Relaxed structures from a DFT study of N in place of O at the 180° domain wall on (010) in polar orthorhombic (Pca21) ZrO2

They can include metastable forms and reference structures, such as a clean host or a free molecule. Learned potentials proposed many of the starting structures, and made any amorphous part.

The defect with the wall at one place (NO175Zr88, charge -1), relaxed in r2SCAN+rVV10:
264
Lattice="5.0826 5.2714 0 -5.0826 5.2714 0 0.0003 -0.0006 55.8337" pbc="T T T"
O -1.31 1.56 0.07
O -3.851 6.335 0.071
O 1.231 6.335 0.071
O -1.31 6.832 0.07
Zr 0.001 2.65 1.252
Zr -2.539 5.248 1.252
Zr 2.544 5.248 1.252
Zr 0.001 7.921 1.252
O 1.251 1.634 2.541
O -1.276 3.664 2.539
O -3.818 4.236 2.539
O 1.265 4.236 2.539
O -1.29 6.266 2.54
O 3.793 6.266 2.539
O 1.251 6.906 2.54
O -1.276 8.935 2.539
Zr 2.517 2.649 3.809
Zr -0.023 5.253 3.809
Zr 5.06 5.254 3.809
Zr 2.516 7.921 3.809
O -1.257 1.566 5.005
O -3.798 6.339 5.006
O 1.284 6.339 5.006
O -1.257 6.837 5.005
O 1.366 3.742 5.151
O -1.175 4.163 5.152
O 3.908 4.163 5.152
O 1.366 9.013 5.151
Zr 0.071 2.527 6.292
Zr -2.47 5.379 6.293
Zr 2.613 5.379 6.293
Zr 0.071 7.798 6.293
O 1.803 1.885 7.327
O -0.738 6.022 7.327
O 4.344 6.022 7.327
O 1.803 7.157 7.327
O -0.79 3.402 7.909
O -3.331 4.505 7.909
O 1.751 4.506 7.909
O -0.79 8.673 7.909
Zr -2.53 2.779 8.975
Zr 2.552 2.779 8.975
Zr 0.011 5.128 8.976
Zr 0.011 10.4 8.976
O -1.238 1.442 9.984
O -3.779 6.466 9.984
O 1.304 6.466 9.984
O -1.238 6.713 9.984
O 1.298 3.838 10.331
O -1.244 4.07 10.331
O 3.839 4.07 10.331
O 1.298 9.11 10.331
Zr 0.023 2.483 11.354
Zr -2.519 5.426 11.354
Zr 2.564 5.426 11.354
Zr 0.023 7.755 11.354
O 1.838 1.927 12.353
O -0.703 5.982 12.353
O 4.38 5.982 12.353
O 1.839 7.199 12.353
O -0.711 3.351 13.03
O -3.252 4.559 13.03
O 1.831 4.56 13.03
O -0.711 8.622 13.03
Zr -2.523 2.79 14.053
Zr 2.559 2.79 14.053
Zr 0.018 5.121 14.053
Zr 0.018 10.392 14.053
O -1.239 1.438 15.052
O -3.78 6.474 15.052
O 1.302 6.474 15.052
O -1.239 6.709 15.052
O 1.291 3.834 15.399
O -1.251 4.077 15.399
O 3.832 4.077 15.399
O 1.29 9.106 15.399
Zr 0.007 2.496 16.432
Zr -2.534 5.417 16.432
Zr 2.548 5.417 16.431
Zr 0.007 7.767 16.432
O 1.756 1.879 17.471
O -0.786 6.033 17.472
O 4.297 6.033 17.471
O 1.755 7.15 17.472
O -0.758 3.391 18.057
O -3.3 4.521 18.056
O 1.783 4.522 18.057
O -0.758 8.663 18.057
Zr -2.487 2.747 19.116
Zr 2.595 2.747 19.116
Zr 0.055 5.168 19.116
Zr 0.055 10.439 19.116
O -1.171 1.538 20.228
O -3.712 6.378 20.226
O 1.371 6.378 20.227
O -1.171 6.81 20.228
O 1.252 3.706 20.378
O -1.29 4.21 20.377
O 3.793 4.21 20.377
O 1.252 8.977 20.378
Zr -0.051 2.633 21.603
Zr -2.59 5.286 21.603
Zr 2.493 5.286 21.603
Zr -0.051 7.904 21.604
O 1.254 1.614 22.846
O -1.353 3.639 22.833
O -3.894 4.284 22.834
O 1.189 4.283 22.835
O -1.287 6.309 22.847
O 3.796 6.309 22.847
O 1.254 6.885 22.848
O -1.353 8.91 22.833
Zr -0.018 0.036 24.161
Zr 2.52 2.619 24.161
Zr -0.019 5.308 24.161
Zr 2.521 7.89 24.161
O 1.202 3.717 25.315
O -1.339 4.213 25.314
O 3.743 4.213 25.313
O 1.202 8.988 25.314
O -1.363 1.537 25.454
O -3.904 6.392 25.453
O 1.178 6.393 25.454
O -1.363 6.808 25.453
Zr -0.1 2.758 26.643
Zr -2.638 5.175 26.641
Zr 2.444 5.175 26.642
Zr -0.097 8.026 26.64
O -1.83 3.399 27.641
O 3.257 3.402 27.639
O -4.368 4.53 27.639
O 0.712 4.534 27.639
O 0.81 1.868 28.207
O -1.73 6.066 28.208
O 3.347 6.064 28.212
O 0.807 7.142 28.214
Zr -0.009 0.157 29.317
Zr -0.005 5.434 29.325
Zr -2.546 7.773 29.317
Zr 2.528 7.775 29.327
O 1.233 3.844 30.283
O -1.316 4.094 30.288
O 3.774 4.091 30.29
O 1.226 9.114 30.298
O -1.279 1.44 30.645
O -3.819 6.487 30.633
O 1.262 6.493 30.65
O -1.279 6.715 30.642
Zr -0.013 2.807 31.68
Zr -2.562 5.128 31.699
Zr 2.529 5.119 31.704
Zr -0.031 8.087 31.71
O 0.692 4.591 32.642
O -1.836 3.346 32.653
O -4.361 4.575 32.675
O -1.85 8.622 32.654
O 0.738 1.932 33.313
O -1.787 5.995 33.349
O 3.258 5.999 33.364
O 0.732 7.21 33.367
Zr 0.035 0.196 34.424
Zr 0.027 5.444 34.383
Zr -2.546 7.717 34.436
Zr 2.558 7.754 34.379
O 1.286 3.916 35.331
O -1.255 4.038 35.338
O 3.829 4.042 35.382
O 1.28 9.119 35.368
O -1.294 1.409 35.75
O -1.214 6.668 35.748
N -3.8 6.526 35.751
O 1.287 6.511 35.755
Zr 0.042 2.774 36.698
Zr -2.544 5.138 36.692
Zr 2.557 5.108 36.724
Zr 0.026 8.075 36.734
O -1.845 3.306 37.729
O 0.726 4.563 37.73
O -1.835 8.592 37.733
O -4.379 4.556 37.758
O 0.673 1.95 38.491
O 3.237 5.944 38.462
O -1.845 5.957 38.455
O 0.696 7.2 38.458
Zr 0.004 0.161 39.427
Zr 0 5.422 39.412
Zr -2.545 7.731 39.417
Zr 2.551 7.743 39.404
O 1.277 3.854 40.438
O -1.263 4.038 40.436
O 3.817 4.034 40.435
O 1.279 9.122 40.438
O -1.286 1.406 40.827
O -3.822 6.483 40.835
O 1.252 6.478 40.821
O -1.285 6.675 40.822
Zr 0.004 2.787 41.776
Zr -2.536 5.099 41.778
Zr 2.542 5.103 41.773
Zr 0.004 8.056 41.772
O -1.833 3.33 42.807
O -4.376 4.557 42.806
O 0.706 4.558 42.807
O -1.835 8.6 42.804
O 0.685 1.933 43.516
O -1.855 5.956 43.515
O 3.226 5.955 43.515
O 0.687 7.203 43.513
Zr -0.013 0.152 44.479
Zr -0.012 5.425 44.48
Zr -2.554 7.737 44.479
Zr 2.529 7.735 44.48
O 1.26 3.847 45.499
O -1.281 4.042 45.499
O 3.801 4.042 45.499
O 1.26 9.118 45.499
O -1.3 1.41 45.88
O -3.841 6.478 45.88
O 1.242 6.478 45.88
O -1.3 6.683 45.88
Zr -0.011 2.785 46.842
Zr -2.553 5.104 46.842
Zr 2.53 5.104 46.843
Zr -0.011 8.057 46.843
O -1.837 3.337 47.873
O -4.379 4.553 47.873
O 0.704 4.553 47.873
O -1.837 8.609 47.874
O 0.682 1.926 48.566
O -1.859 5.964 48.565
O 3.224 5.963 48.566
O 0.682 7.198 48.566
Zr -0.031 0.148 49.544
Zr -0.031 5.419 49.544
Zr -2.572 7.743 49.545
Zr 2.51 7.743 49.545
O 1.241 3.833 50.577
O -1.3 4.058 50.577
O 3.782 4.058 50.577
O 1.241 9.104 50.577
O -1.316 1.433 50.928
O -3.857 6.458 50.928
O 1.226 6.458 50.928
O -1.316 6.704 50.928
Zr -0.019 2.772 51.921
Zr -2.56 5.119 51.922
Zr 2.523 5.119 51.922
Zr -0.019 8.044 51.921
O -1.756 3.397 53.002
O -4.297 4.494 53.002
O 0.786 4.494 53.002
O -1.756 8.669 53.002
O 0.72 1.879 53.583
O -1.821 6.013 53.583
O 3.261 6.013 53.583
O 0.72 7.15 53.582
Zr -0.087 0.102 54.604
Zr -0.087 5.373 54.604
Zr -2.63 7.791 54.604
Zr 2.453 7.791 54.604
O 1.17 3.739 55.761
O -1.371 4.156 55.762
O 3.711 4.156 55.762
O 1.17 9.01 55.761

The defect with the wall at one place (NO175Zr88, charge -1), relaxed in r2SCAN+rVV10:
264
Lattice="5.0826 5.2714 0 -5.0826 5.2714 0 0.0003 -0.0006 55.8337" pbc="T T T"
O -1.299 1.565 0.06
O -3.84 6.332 0.06
O 1.243 6.332 0.06
O -1.299 6.837 0.06
Zr 0.004 2.638 1.285
Zr -2.539 5.257 1.285
Zr 2.544 5.258 1.285
Zr 0.004 7.909 1.285
O 1.309 1.633 2.514
O -1.299 3.658 2.532
O -3.841 4.234 2.531
O 1.242 4.234 2.531
O -1.232 6.259 2.514
O 3.85 6.259 2.515
O 1.309 6.904 2.514
O -1.3 8.929 2.531
Zr 2.514 2.655 3.843
Zr -0.03 5.234 3.843
Zr 2.514 7.926 3.843
Zr -0.029 10.506 3.843
O -1.252 1.555 4.997
O -3.794 6.332 4.995
O 1.289 6.333 4.996
O -1.252 6.825 4.996
O 1.315 3.738 5.137
O -1.226 4.149 5.138
O 3.856 4.149 5.137
O 1.315 9.008 5.138
Zr 0.049 2.517 6.323
Zr -2.493 5.37 6.323
Zr 2.589 5.37 6.321
Zr 0.049 7.786 6.322
O 1.783 1.874 7.318
O -0.759 6.01 7.32
O 4.322 6.011 7.32
O 1.781 7.144 7.322
O -0.852 3.401 7.897
O -3.394 4.481 7.895
O 1.689 4.481 7.893
O -0.853 8.673 7.894
Zr -2.58 2.767 9.006
Zr 2.503 2.769 9.001
Zr -0.036 5.116 9.005
Zr -0.04 10.383 9
O -1.276 1.427 9.976
O 1.27 6.45 9.975
O -3.822 6.456 9.961
O -1.276 6.701 9.97
O 1.235 3.834 10.325
O -1.304 4.049 10.329
O 3.775 4.052 10.327
O 1.233 9.103 10.326
Zr -0.021 2.463 11.376
Zr -2.57 5.424 11.366
Zr 2.517 5.414 11.382
Zr -0.035 7.746 11.389
O 1.828 1.943 12.301
O -0.735 5.946 12.331
O 4.346 5.959 12.337
O 1.805 7.192 12.335
O -0.759 3.326 13.045
O -3.298 4.545 13.02
O 1.764 4.551 13.047
O -0.75 8.583 13.047
Zr -2.607 2.799 14.057
Zr 2.458 2.771 14.093
Zr -0.056 5.107 14.067
Zr -0.038 10.408 14.098
N -3.862 6.522 15.034
O 1.216 6.507 15.031
O -1.285 6.679 15.036
O 3.717 6.666 15.039
O -1.327 4.038 15.404
O 3.756 4.034 15.449
O 1.221 9.116 15.418
O 1.215 3.915 15.457
Zr -0.033 2.442 16.354
Zr 2.475 5.443 16.408
Zr -2.615 5.465 16.366
Zr -0.056 7.75 16.412
O -0.742 5.987 17.412
O 4.302 5.983 17.427
O 1.783 7.216 17.411
O 1.78 1.94 17.461
O -0.731 3.341 18.139
O -3.303 4.578 18.118
O -0.743 8.609 18.141
O 1.811 4.594 18.151
Zr -2.566 2.819 19.084
Zr 2.499 2.809 19.113
Zr -0.042 5.11 19.088
Zr -0.036 10.389 19.094
O -1.312 1.423 20.12
O -3.855 6.501 20.128
O 1.23 6.508 20.113
O -1.313 6.691 20.117
O 1.248 3.867 20.513
O -1.293 4.062 20.507
O 3.796 4.065 20.51
O 1.255 9.137 20.499
Zr -0.041 2.483 21.459
Zr -2.578 5.441 21.46
Zr 2.502 5.446 21.453
Zr -0.032 7.756 21.451
O 1.799 1.941 22.49
O -0.74 5.986 22.487
O 4.338 5.987 22.491
O 1.8 7.214 22.487
O -0.723 3.341 23.196
O -3.263 4.586 23.196
O 1.822 4.589 23.196
O -0.718 8.61 23.195
Zr -2.563 2.807 24.162
Zr 2.522 2.809 24.159
Zr -0.02 5.119 24.16
Zr -0.022 10.389 24.16
O -1.294 1.425 25.182
O -3.835 6.501 25.181
O 1.248 6.501 25.18
O -1.294 6.696 25.18
O 1.266 3.861 25.561
O -1.275 4.065 25.561
O 3.808 4.065 25.562
O 1.266 9.131 25.562
Zr -0.022 2.486 26.523
Zr -2.564 5.439 26.523
Zr 2.519 5.439 26.524
Zr -0.023 7.757 26.523
O 1.803 1.934 27.555
O -0.738 5.99 27.555
O 4.344 5.99 27.555
O 1.802 7.205 27.555
O -0.716 3.344 28.247
O -3.257 4.579 28.247
O 1.825 4.579 28.247
O -0.716 8.616 28.247
Zr -2.544 2.8 29.225
Zr 2.539 2.8 29.225
Zr -0.003 5.123 29.225
Zr -0.003 10.394 29.225
O -1.276 1.438 30.259
O -3.817 6.484 30.259
O 1.266 6.484 30.259
O -1.276 6.709 30.259
O 1.282 3.838 30.609
O -1.259 4.084 30.609
O 3.823 4.084 30.609
O 1.282 9.109 30.609
Zr -0.016 2.498 31.602
Zr -2.558 5.423 31.602
Zr 2.525 5.423 31.602
Zr -0.016 7.77 31.602
O 1.719 1.872 32.684
O -0.822 6.048 32.684
O 4.261 6.048 32.684
O 1.72 7.144 32.684
O -0.755 3.392 33.264
O -3.296 4.528 33.264
O 1.786 4.528 33.264
O -0.755 8.663 33.264
Zr -2.488 2.751 34.284
Zr 2.595 2.75 34.284
Zr 0.052 5.168 34.284
Zr 0.052 10.439 34.284
O -1.206 1.531 35.442
O -3.747 6.386 35.443
O 1.336 6.386 35.443
O -1.205 6.803 35.442
O 1.275 3.711 35.585
O -1.266 4.207 35.586
O 3.816 4.206 35.586
O 1.275 8.982 35.585
Zr -0.036 2.62 36.766
Zr -2.579 5.295 36.766
Zr 2.504 5.295 36.766
Zr -0.036 7.891 36.766
O 1.241 1.606 38.053
O -1.283 3.636 38.057
O -3.824 4.276 38.056
O 1.258 4.276 38.056
O -1.3 6.306 38.053
O 3.783 6.306 38.053
O 1.241 6.878 38.053
O -1.283 8.907 38.057
Zr -0.013 0.016 39.323
Zr 2.53 2.622 39.323
Zr -0.013 5.287 39.323
Zr 2.53 7.894 39.323
O 1.22 3.704 40.521
O -1.321 4.203 40.521
O 3.761 4.203 40.521
O 1.22 8.975 40.52
O -1.405 1.529 40.666
O -3.946 6.378 40.667
O 1.136 6.378 40.667
O -1.405 6.8 40.666
Zr -0.109 2.743 41.807
Zr -2.651 5.162 41.807
Zr 2.432 5.162 41.807
Zr -0.109 8.015 41.807
O -1.842 3.385 42.842
O 3.241 3.385 42.842
O 0.7 4.519 42.843
O 0.7 9.791 42.843
O 0.75 1.868 43.424
O -1.791 6.036 43.424
O 3.291 6.036 43.424
O 0.75 7.14 43.425
Zr -0.051 0.141 44.49
Zr -0.051 5.413 44.49
Zr -2.592 7.762 44.49
Zr 2.491 7.762 44.49
O 1.198 3.828 45.5
O -1.343 4.075 45.5
O 3.739 4.074 45.5
O 1.198 9.1 45.5
O -1.338 1.431 45.847
O -3.88 6.472 45.846
O 1.203 6.472 45.847
O -1.338 6.703 45.846
Zr -0.063 2.787 46.868
Zr -2.605 5.115 46.868
Zr 2.478 5.115 46.868
Zr -0.063 8.058 46.868
O -1.88 3.343 47.868
O 3.203 3.342 47.869
O 0.661 4.559 47.869
O 0.661 9.83 47.869
O 0.667 1.919 48.546
O -1.874 5.982 48.546
O 3.209 5.982 48.546
O 0.668 7.191 48.546
Zr -0.061 0.149 49.568
Zr -0.061 5.42 49.568
Zr -2.602 7.752 49.568
Zr 2.48 7.752 49.568
O 1.196 3.833 50.568
O -1.345 4.067 50.568
O 3.737 4.067 50.568
O 1.196 9.104 50.568
O -1.334 1.436 50.915
O -3.875 6.464 50.914
O 1.207 6.464 50.914
O -1.334 6.707 50.914
Zr -0.05 2.775 51.947
Zr -2.592 5.125 51.947
Zr 2.491 5.125 51.947
Zr -0.05 8.046 51.947
O -1.799 3.391 52.988
O -4.34 4.507 52.988
O 0.742 4.507 52.988
O -1.799 8.663 52.988
O 0.712 1.879 53.573
O -1.829 6.02 53.573
O 3.254 6.02 53.573
O 0.712 7.15 53.573
Zr -0.101 5.373 54.631
Zr 4.982 5.373 54.631
Zr -2.642 7.795 54.63
Zr 2.441 7.795 54.631
O 1.125 3.732 55.745
O -1.416 4.164 55.744
O 3.666 4.165 55.744
O 1.125 9.003 55.745

The defect with the wall at one place (NO175Zr88, charge -1), relaxed in r2SCAN+rVV10:
264
Lattice="5.0826 5.2714 0 -5.0826 5.2714 0 0.0003 -0.0006 55.8337" pbc="T T T"
O -1.292 1.563 0.064
O -3.833 6.337 0.065
O 1.249 6.337 0.065
O -1.292 6.835 0.065
Zr 0.016 2.649 1.259
Zr -2.524 5.253 1.259
Zr 2.559 5.253 1.259
Zr 0.016 7.92 1.259
O 1.283 1.636 2.531
O -1.268 3.666 2.533
O -3.81 4.238 2.533
O 1.273 4.238 2.533
O -1.258 6.267 2.53
O 3.824 6.267 2.53
O 1.283 6.908 2.531
O -1.269 8.937 2.532
Zr -2.55 2.654 3.816
Zr 2.533 2.654 3.816
Zr -0.007 5.253 3.816
Zr -0.007 10.524 3.816
O -1.238 1.567 5
O -3.779 6.341 5.001
O 1.303 6.341 5
O -1.238 6.838 5
O 1.369 3.745 5.143
O -1.172 4.163 5.144
O 3.91 4.163 5.144
O 1.369 9.017 5.143
Zr 0.083 2.528 6.298
Zr -2.458 5.381 6.298
Zr 2.625 5.381 6.298
Zr 0.083 7.8 6.298
O -0.726 0.752 7.323
O 1.815 1.887 7.323
O -0.726 6.024 7.323
O 1.815 7.158 7.322
O -0.789 3.407 7.901
O -3.33 4.503 7.901
O 1.753 4.503 7.901
O -0.789 8.679 7.901
Zr -2.524 2.781 8.98
Zr 2.558 2.781 8.98
Zr 0.017 5.13 8.98
Zr 0.017 10.401 8.98
O -1.228 1.445 9.979
O -3.769 6.467 9.979
O 1.314 6.467 9.979
O -1.228 6.716 9.979
O 1.299 3.841 10.325
O -1.242 4.071 10.325
O 3.841 4.071 10.325
O 1.299 9.112 10.325
Zr 0.029 2.485 11.359
Zr -2.512 5.428 11.359
Zr 2.57 5.428 11.359
Zr 0.029 7.756 11.359
O 1.845 1.93 12.348
O -0.697 5.983 12.348
O 4.386 5.983 12.348
O 1.845 7.201 12.348
O -0.711 3.354 13.024
O -3.252 4.559 13.024
O 1.83 4.559 13.024
O -0.711 8.626 13.024
Zr -2.521 2.791 14.058
Zr 2.561 2.791 14.058
Zr 0.02 5.123 14.058
Zr 0.02 10.394 14.058
O -1.233 1.44 15.047
O -3.774 6.474 15.047
O 1.308 6.474 15.048
O -1.232 6.712 15.048
O 1.288 3.836 15.393
O -1.253 4.079 15.393
O 3.83 4.078 15.394
O 1.288 9.107 15.393
Zr 0.009 2.498 16.438
Zr -2.533 5.418 16.438
Zr 2.55 5.418 16.438
Zr 0.009 7.769 16.439
O 1.759 1.882 17.466
O -0.784 6.034 17.468
O 4.3 6.034 17.467
O 1.758 7.152 17.469
O -0.764 3.395 18.051
O -3.307 4.52 18.051
O 1.777 4.521 18.052
O -0.764 8.666 18.053
Zr -2.49 2.748 19.122
Zr 2.592 2.746 19.123
Zr 0.054 5.17 19.122
Zr 0.052 10.442 19.122
O -1.166 1.544 20.223
O -3.705 6.374 20.219
O 1.374 6.377 20.226
O -1.166 6.815 20.226
O 1.241 3.704 20.371
O -1.299 4.216 20.37
O 3.782 4.215 20.372
O 1.242 8.976 20.374
Zr -0.062 2.642 21.614
Zr -2.597 5.283 21.613
Zr 2.484 5.283 21.613
Zr -0.058 7.909 21.612
O 1.254 1.619 22.844
O -1.395 3.631 22.815
O -3.928 4.289 22.822
O 1.147 4.294 22.814
O 3.793 6.307 22.849
O -1.387 8.907 22.817
O -1.29 6.308 22.853
O 1.25 6.891 22.856
Zr -0.015 0.047 24.168
Zr -0.009 5.327 24.18
Zr -2.553 7.879 24.169
Zr 2.518 7.887 24.18
O 1.211 3.728 25.299
O -1.34 4.215 25.305
O 3.752 4.208 25.307
O 1.202 8.997 25.318
O -3.884 6.399 25.443
O -1.345 1.533 25.458
O 1.198 6.401 25.464
O -1.344 6.809 25.457
Zr -0.081 2.766 26.63
Zr -2.634 5.176 26.652
Zr 2.467 5.165 26.654
Zr -0.103 8.045 26.664
O -1.814 3.4 27.634
O 3.25 3.404 27.636
O 0.712 4.546 27.621
O -4.343 4.527 27.655
O 0.831 1.866 28.171
O -1.709 6.062 28.218
O 3.345 6.069 28.23
O 0.809 7.151 28.238
Zr 0.02 5.435 29.314
Zr 2.549 7.77 29.31
Zr 0.026 0.187 29.351
Zr -2.553 7.729 29.365
O 1.271 3.904 30.276
O -1.272 4.057 30.286
O 3.813 4.06 30.327
O 1.262 9.105 30.315
O -1.312 1.421 30.671
N -3.816 6.521 30.67
O 1.272 6.503 30.677
O -1.228 6.681 30.668
Zr 0.03 2.771 31.637
Zr -2.56 5.144 31.634
Zr 2.543 5.116 31.664
Zr 0.01 8.073 31.676
O -1.846 3.311 32.673
O -4.382 4.554 32.701
O 0.721 4.559 32.673
O -1.84 8.596 32.674
O 0.676 1.947 33.423
O 3.238 5.949 33.395
O -1.843 5.963 33.388
O 0.699 7.196 33.39
Zr 2.546 7.746 34.343
Zr -0.001 0.161 34.368
Zr -0.006 5.422 34.351
Zr -2.55 7.734 34.357
O 1.271 3.853 35.377
O -1.269 4.041 35.377
O 3.811 4.038 35.374
O 1.273 9.122 35.378
O -1.291 1.409 35.764
O -3.827 6.485 35.773
O 1.247 6.478 35.759
O -1.291 6.678 35.758
Zr -0.002 2.788 36.717
Zr -2.541 5.1 36.719
Zr 2.537 5.105 36.713
Zr -0.001 8.056 36.713
O -1.838 3.331 37.745
O -4.381 4.559 37.744
O 0.701 4.56 37.745
O -1.84 8.601 37.742
O 0.683 1.935 38.455
O -1.856 5.958 38.453
O 3.225 5.956 38.453
O 0.686 7.205 38.452
Zr -0.013 0.154 39.419
Zr -0.013 5.427 39.421
Zr -2.554 7.738 39.419
Zr 2.528 7.735 39.421
O 1.259 3.85 40.435
O -1.282 4.042 40.435
O 3.8 4.042 40.435
O 1.259 9.121 40.435
O -1.299 1.409 40.82
O -3.84 6.482 40.819
O 1.243 6.482 40.819
O -1.299 6.682 40.819
Zr -0.012 2.789 41.781
Zr -2.553 5.104 41.781
Zr 2.53 5.103 41.782
Zr -0.012 8.06 41.781
O -1.849 3.331 42.802
O -4.39 4.561 42.802
O 0.693 4.561 42.803
O -1.849 8.603 42.802
O 0.679 1.933 43.509
O -1.862 5.96 43.509
O 3.221 5.96 43.51
O 0.68 7.205 43.509
Zr -0.02 0.155 44.486
Zr -0.02 5.426 44.486
Zr -2.562 7.738 44.486
Zr 2.521 7.738 44.486
O 1.249 3.849 45.495
O -1.292 4.045 45.494
O 3.79 4.045 45.494
O 1.249 9.12 45.494
O -1.303 1.413 45.875
O -3.845 6.481 45.875
O 1.238 6.481 45.875
O -1.303 6.684 45.875
Zr -0.018 2.788 46.848
Zr -2.559 5.106 46.848
Zr 2.524 5.106 46.848
Zr -0.018 8.06 46.848
O -1.845 3.337 47.868
O -4.386 4.557 47.868
O 0.696 4.557 47.868
O -1.845 8.609 47.868
O 0.682 1.928 48.561
O -1.859 5.967 48.561
O 3.224 5.967 48.561
O 0.682 7.199 48.561
Zr -0.031 0.15 49.55
Zr -0.031 5.421 49.55
Zr -2.572 7.745 49.55
Zr 2.51 7.745 49.55
O 1.238 3.835 50.571
O -1.304 4.06 50.571
O 3.779 4.06 50.572
O 1.238 9.107 50.571
O -1.311 1.434 50.923
O -3.852 6.462 50.923
O 1.231 6.462 50.922
O -1.31 6.705 50.923
Zr -0.017 2.775 51.926
Zr -2.558 5.122 51.926
Zr 2.524 5.122 51.926
Zr -0.017 8.046 51.926
O -1.759 3.396 52.994
O -4.3 4.501 52.994
O 0.782 4.501 52.994
O -1.759 8.667 52.994
O 0.729 1.881 53.578
O -1.813 6.015 53.579
O 3.27 6.015 53.579
O 0.729 7.153 53.578
Zr -0.078 0.104 54.61
Zr -0.078 5.376 54.61
Zr -2.62 7.793 54.61
Zr 2.463 7.793 54.61
O 1.17 3.739 55.753
O -1.371 4.159 55.753
O 3.712 4.159 55.753
O 1.17 9.011 55.753
